DFT results

Sc3Sb2Te [P63/mmc] was studied in DFT (PBEsol), where its formation energy equals -1.09 eV per atom.
Within DFT (PBEsol), Pb7Se6Te [C2/m, no. 12] is found to have a formation energy of -0.51 eV per atom.
Within DFT (PBEsol), Y3O2 [R-3m, no. 166] is found to have a formation energy of -2.33 eV per atom.
Within DFT (PBEsol), Al2CrNb3C2 [P3m1, no. 156] is found to have a formation energy of -0.47 eV per atom.
RhIr3LaCa [R-3m, no. 166] was studied in LAK (remark: doubtful: it includes the strain energy of another functional's geometry), where its formation energy equals -0.67 eV per atom.
NbMnSr2O6 [Fm-3m, no. 225] (initial space group: Fm-3m) was studied in DFT (LDA) (remark: doubtful: it includes the strain energy of another functional's geometry), where its formation energy equals -3.08 eV per atom.
Within DFT (r2SCAN), Al2CuAgIr2 [P4mm, no. 99] is found to have a formation energy of -0.40 eV per atom.
WTi4C4N [R-3m, no. 166] was studied in rSCAN (remark: doubtful: it includes the strain energy of another functional's geometry), where its formation energy equals -1.05 eV per atom.
SnCd2GeAs4 [Aem2, no. 39] was studied in TM (remark: doubtful: it includes the strain energy of another functional's geometry), where its formation energy equals -0.01 eV per atom.
V3CoGe2 [P3m1, no. 156] was studied in DFT (r2SCAN) (remark: doubtful: it includes the strain energy of another functional's geometry), where its formation energy equals -0.20 eV per atom.
Within DFT (PBEsol), Al3Mn4Ta [P4/mmm, no. 123] is found to have a formation energy of -0.22 eV per atom.
Within DFT (r2SCAN), CuLi4Cl5 [R3m, no. 160] is found to have a formation energy of -1.77 eV per atom.
GaFe2AgTe4 [P1, no. 1] was studied in BEEF-vdW (remark: not the ground state; doubtful: it includes the strain energy of another functional's geometry), where its formation energy equals 0.04 eV per atom.
ordered La3In0.5Ga0.5 [P-6m2, no. 187] was studied in hybrid DFT (HSE06) (remark: doubtful: it includes the strain energy of another functional's geometry), where its formation energy equals -0.35 eV per atom.
V3W2C2N3 [R3m] was studied in N12 (remark: doubtful: it includes the strain energy of another functional's geometry), where its formation energy equals -0.34 eV per atom.
Within rev-vdW-DF2, Ga2Te5 (digallium pentatelluride) [C2/c, no. 15] (remark: doubtful: it includes the strain energy of another functional's geometry) is found to have a formation energy of -0.20 eV per atom.
Within MACE-MPA-0 (machine-learned potential), Bi2SnZn [Fm-3m, no. 225] is found to have a formation energy of 0.16 eV per atom.
HgSn2SeTe2 [Imm2, no. 44] was studied in hybrid DFT (HSE06), where its formation energy equals -0.22 eV per atom.
Within DFT (PBEsol), Ca2TiSnO6 [Fm-3m] is found to have a formation energy of -2.66 eV per atom.
Ag2CdPd4 [Immm, no. 71] was studied in DFT (PBEsol), where its formation energy equals -0.15 eV per atom.
Within optB88-vdW, Sn2Cd4STe5 [P3m1, no. 156] (remark: doubtful: it includes the strain energy of another functional's geometry) is found to have a formation energy of -0.33 eV per atom.
TaTi3Al8 [Cm] was studied in PET-OMat-S (machine-learned potential), where its formation energy equals -0.39 eV per atom.
Within hybrid DFT (HSE06), Co3Ru7W2 [Pm, no. 6] (remark: doubtful: it includes the strain energy of another functional's geometry) is found to have a formation energy of 0.11 eV per atom.
NiPtMoMn [Pmmm, no. 47] was studied in DFT (PBEsol) (remark: doubtful), where its formation energy equals -0.16 eV per atom.
Within TM, CeOF (cerium oxide fluoride) [P63/mmc, no. 194] (remark: doubtful: it includes the strain energy of another functional's geometry) is found to have a formation energy of -3.39 eV per atom.
Within mBEEF, Cu2InSeS2 [Cc] (remark: doubtful: it includes the strain energy of another functional's geometry) is found to have a formation energy of -0.41 eV per atom.
Within hybrid DFT (HSE06), YGaBr6 [Fm-3m] is found to have a formation energy of -1.32 eV per atom.
MoCuF6 [P3, no. 143] was studied in DFT (PBEsol) (remark: doubtful), where its formation energy equals -2.03 eV per atom.
Within revTPSS, C4H6Cl10Si4 [P-1, no. 2] (remark: doubtful: it includes the strain energy of another functional's geometry) is found to have a formation energy of -0.75 eV per atom.
IrMn2 [Fd-3m, no. 227] was studied in MACE-MPA-0 (machine-learned potential), where its formation energy equals -0.08 eV per atom.
Within DFT (r2SCAN), NaInAs [C2/m] is found to have a formation energy of -0.50 eV per atom.
Au6La2Si [P-3m1, no. 164] was studied in PET-MAD-S 1.6 (machine-learned potential), where its formation energy equals -0.64 eV per atom.